Simulation summary

When gaseous MoO2Cl2(thf)⁺ (doublet, in loosely held pieces, cation of: dichlorodioxo(tetrahydrofuran)molybdenum) is calculated with ωB97X-D3(BJ), the shortest Mo-O distance is 1.671 Å and the shortest Mo-Cl distance is 2.213 Å.